First-principles data

Calculations on hole carriers in ordered Hg0.5Cd0.5S (P3m1) with HSE06+SOC yield a thermopower S with 1e+18 carriers/cm³ at 300 K of 549 μV K⁻¹, a thermopower S with 1e+19 carriers/cm³ at 300 K of 352 μV K⁻¹, a thermopower S with 1e+20 carriers/cm³ at 300 K of 165 μV K⁻¹ and a thermopower S with 1e+21 carriers/cm³ at 300 K of 57 μV K⁻¹.
Calculations on hole carriers in Ruddlesden–Popper SnCs2I2Cl2 with r2SCAN+SOC yield a thermopower S with 1e+18 carriers/cm³ at 300 K of 428 μV K⁻¹, a thermopower S with 1e+19 carriers/cm³ at 300 K of 230 μV K⁻¹ and a thermopower S with 1e+20 carriers/cm³ at 300 K of 56 μV K⁻¹.
With r2SCAN+SOC, we obtain for hole carriers in hexagonal La2O2S (P-3m1) a thermopower S with 1e+18 carriers/cm³ at 300 K of 598 μV K⁻¹, a thermopower S with 1e+19 carriers/cm³ at 300 K of 402 μV K⁻¹, a thermopower S with 1e+20 carriers/cm³ at 300 K of 220 μV K⁻¹ and a thermopower S with 1e+21 carriers/cm³ at 300 K of 86 μV K⁻¹.
Calculations on hole carriers in RhNbGe (Pnma) with HSE06+SOC yield a thermopower S with 1e+18 carriers/cm³ at 300 K of 15 μV K⁻¹, a thermopower S with 1e+19 carriers/cm³ at 300 K of 15 μV K⁻¹, a thermopower S with 1e+20 carriers/cm³ at 300 K of 16 μV K⁻¹ and a thermopower S with 1e+21 carriers/cm³ at 300 K of 13 μV K⁻¹.
Calculations on hole carriers in Ca2NBr (R-3m) with HSE06+SOC (remark: The holes are so heavy that they may hop rather than move in bands, which the calculation assumes) yield a thermopower S with 1e+18 carriers/cm³ at 300 K of 863 μV K⁻¹, a thermopower S with 1e+19 carriers/cm³ at 300 K of 665 μV K⁻¹, a thermopower S with 1e+20 carriers/cm³ at 300 K of 466 μV K⁻¹ and a thermopower S with 1e+21 carriers/cm³ at 300 K of 268 μV K⁻¹.
Calculations on holes in TiSnF6 (C2/c) with r2SCAN+SOC yield a thermopower S with 1e+18 carriers/cm³ at 300 K of 632 μV K⁻¹, a thermopower S with 1e+19 carriers/cm³ at 300 K of 434 μV K⁻¹, a thermopower S with 1e+20 carriers/cm³ at 300 K of 245 μV K⁻¹ and a thermopower S with 1e+21 carriers/cm³ at 300 K of 91 μV K⁻¹.
With r2SCAN+SOC, we obtain for hole carriers in MgY2F8 (C2/m) (remark: The holes are so heavy that they may hop rather than move in bands, which the calculation assumes) a thermopower S with 1e+18 carriers/cm³ at 300 K of 811 μV K⁻¹, a thermopower S with 1e+19 carriers/cm³ at 300 K of 612 μV K⁻¹, a thermopower S with 1e+20 carriers/cm³ at 300 K of 414 μV K⁻¹ and a thermopower S with 1e+21 carriers/cm³ at 300 K of 212 μV K⁻¹.
Calculations on holes in Bi2O3 (P63mc) with HSE06+SOC yield a thermopower S with 1e+18 carriers/cm³ at 300 K of 665 μV K⁻¹, a thermopower S with 1e+19 carriers/cm³ at 300 K of 467 μV K⁻¹, a thermopower S with 1e+20 carriers/cm³ at 300 K of 269 μV K⁻¹ and a thermopower S with 1e+21 carriers/cm³ at 300 K of 73 μV K⁻¹.
Calculations on electron transport in V2Sr4O9 (P-3c1) with r2SCAN+SOC (remark: The electrons are so heavy that they may hop rather than move in bands, which the calculation assumes) yield a thermopower S with 1e+18 carriers/cm³ at 300 K of -775 μV K⁻¹, a thermopower S with 1e+19 carriers/cm³ at 300 K of -576 μV K⁻¹, a thermopower S with 1e+20 carriers/cm³ at 300 K of -378 μV K⁻¹ and a thermopower S with 1e+21 carriers/cm³ at 300 K of -177 μV K⁻¹.
Calculations on hole carriers in InTe-I with r2SCAN+SOC (remark: The undoped crystal's own electrons and holes change the coefficient by 10 μV/K or more up to 10¹⁹ per cm³ at 300 K, up to 10²⁰ at 600 K and up to 10²⁰ at 900 K, and the second set's often at heavier doping and lower temperature too. Those values, of which some even have their sign reversed, hang on the overlap, and on giving electrons and holes the same relaxation time. r2SCAN can close a real gap. HSE06 gives these bands a gap of 0.15 eV) yield a thermopower S with 1e+18 carriers/cm³ at 300 K of -48 μV K⁻¹, a thermopower S with 1e+19 carriers/cm³ at 300 K of -6 μV K⁻¹ and a thermopower S with 1e+20 carriers/cm³ at 300 K of 52 μV K⁻¹.
With HSE06+SOC, we obtain for electrons in SrMg2WN4 (Pmn21) a thermopower S with 1e+18 carriers/cm³ at 300 K of -483 μV K⁻¹, a thermopower S with 1e+19 carriers/cm³ at 300 K of -287 μV K⁻¹, a thermopower S with 1e+20 carriers/cm³ at 300 K of -113 μV K⁻¹ and a thermopower S with 1e+21 carriers/cm³ at 300 K of -22 μV K⁻¹.
Calculations on hole carriers in SrBr2 (Pnma) with HSE06+SOC yield a thermopower S with 1e+18 carriers/cm³ at 300 K of 624 μV K⁻¹, a thermopower S with 1e+19 carriers/cm³ at 300 K of 428 μV K⁻¹, a thermopower S with 1e+20 carriers/cm³ at 300 K of 248 μV K⁻¹ and a thermopower S with 1e+21 carriers/cm³ at 300 K of 102 μV K⁻¹.
With r2SCAN+SOC, we obtain for electron transport in Ru3Nb2Ge2 (R3m) (remark: The undoped crystal's own electrons and holes change the coefficient by 10 μV/K or more up to 10¹⁸ per cm³ at 300 K, up to 10¹⁹ at 600 K and up to 10²⁰ at 900 K, and the second set's often at heavier doping and lower temperature too. Those values hang on the gap, and on giving electrons and holes the same relaxation time. HSE06 gives these bands a gap of 0.69 eV) a thermopower S with 1e+18 carriers/cm³ at 300 K of -431 μV K⁻¹, a thermopower S with 1e+19 carriers/cm³ at 300 K of -254 μV K⁻¹, a thermopower S with 1e+20 carriers/cm³ at 300 K of -94 μV K⁻¹ and a thermopower S with 1e+21 carriers/cm³ at 300 K of -22 μV K⁻¹.
Calculations on hole carriers in SnS (Cmcm) with r2SCAN+SOC (remark: The undoped crystal's own electrons and holes change the coefficient by 10 μV/K or more up to 10¹⁹ per cm³ at 900 K, and the second set's often at heavier doping and lower temperature too. Those values hang on the gap, and on giving electrons and holes the same relaxation time. r2SCAN usually makes a gap too narrow. HSE06 gives these bands a gap of 1.31 eV) yield a thermopower S with 1e+18 carriers/cm³ at 300 K of 602 μV K⁻¹, a thermopower S with 1e+19 carriers/cm³ at 300 K of 403 μV K⁻¹, a thermopower S with 1e+20 carriers/cm³ at 300 K of 207 μV K⁻¹ and a thermopower S with 1e+21 carriers/cm³ at 300 K of 49 μV K⁻¹.
Calculations on electron transport in PbPt5Si (P4/mmm) with HSE06+SOC yield a thermopower S with 1e+18 carriers/cm³ at 300 K of 0 μV K⁻¹, a thermopower S with 1e+19 carriers/cm³ at 300 K of 0 μV K⁻¹, a thermopower S with 1e+20 carriers/cm³ at 300 K of 0 μV K⁻¹ and a thermopower S with 1e+21 carriers/cm³ at 300 K of -3 μV K⁻¹.
Calculations on holes in Li3YBi2 (P-3m1) with HSE06+SOC yield a thermopower S with 1e+18 carriers/cm³ at 300 K of -18 μV K⁻¹, a thermopower S with 1e+19 carriers/cm³ at 300 K of -17 μV K⁻¹, a thermopower S with 1e+20 carriers/cm³ at 300 K of -3 μV K⁻¹ and a thermopower S with 1e+21 carriers/cm³ at 300 K of 14 μV K⁻¹.
With r2SCAN+SOC, we obtain for electron transport in CdKCl3 (Pnma) a thermopower S with 1e+18 carriers/cm³ at 300 K of -389 μV K⁻¹, a thermopower S with 1e+19 carriers/cm³ at 300 K of -200 μV K⁻¹ and a thermopower S with 1e+20 carriers/cm³ at 300 K of -64 μV K⁻¹.
Calculations on hole carriers in delafossite TaCuN2 with HSE06+SOC yield a thermopower S with 1e+18 carriers/cm³ at 300 K of 361 μV K⁻¹, a thermopower S with 1e+19 carriers/cm³ at 300 K of 176 μV K⁻¹, a thermopower S with 1e+20 carriers/cm³ at 300 K of 83 μV K⁻¹ and a thermopower S with 1e+21 carriers/cm³ at 300 K of 98 μV K⁻¹.
Calculations on holes in NaAlSe2 (I4/mcm) with r2SCAN+SOC yield a thermopower S with 1e+18 carriers/cm³ at 300 K of 580 μV K⁻¹, a thermopower S with 1e+19 carriers/cm³ at 300 K of 386 μV K⁻¹, a thermopower S with 1e+20 carriers/cm³ at 300 K of 216 μV K⁻¹ and a thermopower S with 1e+21 carriers/cm³ at 300 K of 78 μV K⁻¹.
With r2SCAN+SOC, we obtain for hole carriers in IrYSi3 (I4mm) (remark: The undoped crystal's own electrons and holes change the coefficient by 10 μV/K or more up to 10²¹ per cm³ at 300 K, up to 10²¹ at 600 K and up to 10²¹ at 900 K, and the second set's often at heavier doping and lower temperature too. Those values hang on the overlap, and on giving electrons and holes the same relaxation time. HSE06 gives these bands no gap) a thermopower S with 1e+18 carriers/cm³ at 300 K of 2 μV K⁻¹, a thermopower S with 1e+19 carriers/cm³ at 300 K of 2 μV K⁻¹, a thermopower S with 1e+20 carriers/cm³ at 300 K of 2 μV K⁻¹ and a thermopower S with 1e+21 carriers/cm³ at 300 K of 2 μV K⁻¹.
Calculations on holes in SrAlH5 (Pbcm) with r2SCAN+SOC yield a thermopower S with 1e+18 carriers/cm³ at 300 K of 449 μV K⁻¹, a thermopower S with 1e+19 carriers/cm³ at 300 K of 257 μV K⁻¹, a thermopower S with 1e+20 carriers/cm³ at 300 K of 120 μV K⁻¹ and a thermopower S with 1e+21 carriers/cm³ at 300 K of 117 μV K⁻¹.
With HSE06+SOC, we obtain for hole carriers in hexagonal antiperovskite Ba3SbN a thermopower S with 1e+18 carriers/cm³ at 300 K of 337 μV K⁻¹, a thermopower S with 1e+19 carriers/cm³ at 300 K of 166 μV K⁻¹, a thermopower S with 1e+20 carriers/cm³ at 300 K of 68 μV K⁻¹ and a thermopower S with 1e+21 carriers/cm³ at 300 K of 35 μV K⁻¹.
With r2SCAN+SOC, we obtain for electron transport in LiB2N2H11 (P21/c) a thermopower S with 1e+18 carriers/cm³ at 300 K of -625 μV K⁻¹, a thermopower S with 1e+19 carriers/cm³ at 300 K of -428 μV K⁻¹, a thermopower S with 1e+20 carriers/cm³ at 300 K of -239 μV K⁻¹ and a thermopower S with 1e+21 carriers/cm³ at 300 K of -77 μV K⁻¹.
With HSE06+SOC, we obtain for hole carriers in triclinic Na4P4O12·4H2O (remark: The holes are so heavy that they may hop rather than move in bands, which the calculation assumes) a thermopower S with 1e+18 carriers/cm³ at 300 K of 729 μV K⁻¹, a thermopower S with 1e+19 carriers/cm³ at 300 K of 531 μV K⁻¹, a thermopower S with 1e+20 carriers/cm³ at 300 K of 333 μV K⁻¹ and a thermopower S with 1e+21 carriers/cm³ at 300 K of 137 μV K⁻¹.